Calculated properties

Q: What does SevenNet-0 (machine-learned potential) give for a neutral nickel vacancy (V$_\text{Ni}$) (next to 8 Al, 1 Co and 5 Ni) in intermetallic Ru$_{2}$CoNi$_{3}$Al$_{6}$ (No. 99) (48-atom supercell, referenced to the pure elements)?
A: The formation energy is 1.3 eV.

Task: estimate the HSE result for a neutral antimony vacancy (V$_\text{Sb}$) in In$_{4}$P$_{3}$Sb (No. 160) (32-atom supercell, referenced to the pure elements) (remark: doubtful: it includes the strain energy of another functional's geometry).
Answer: formation energy 1.7 eV

Q: What does GGA-PBEsol give for neutral fluorine in an interstitial position (F$_\text{i}$) in Cd$_{4}$Mg$_{2}$S$_{3}$Se$_{3}$ (No. 10) (24-atom supercell, referenced to the pure elements)?
A: The formation energy is -1.7 eV.

Task: estimate the SevenNet-0 (machine-learned potential) result for a neutral ytterbium vacancy (V$_\text{Yb}$) in barium ytterbium rhenium oxide Ba$_{2}$YbReO$_{6}$ (No. 225) (40-atom supercell, referenced to the pure elements).
Answer: formation energy 4.7 eV

Task: estimate the GGA-PBEsol result for a neutral Ga vacancy (14-fold site) in RuRh2Ga3 (P4/mmm) (24-atom cell, from the pure elements).
Answer: formation energy 2.9 eV

Q: What does mBEEF give for a neutral indium interstitial (In$_\text{i}$) in GaInZnSe$_{3}$Te (No. 1) (35-atom supercell, referenced to the pure elements) (remark: doubtful: it includes the strain energy of another functional's geometry)?
A: The formation energy is 2.5 eV.

Task: estimate the SevenNet-0 (machine-learned potential) result for a neutral oxygen vacancy (V$_\text{O}$) (site 2 of 4) in magnesium hafnium titanium oxide MgHfTi$_{2}$O$_{7}$ (No. 5) (33-atom supercell, referenced to the pure elements).
Answer: formation energy 6.2 eV

Q: What does GGA-PBEsol give for a neutral W vacancy (site 5 of 6) in HfTiW14 (Cmmm) (32-atom cell, from the pure elements)?
A: The formation energy is 4.7 eV.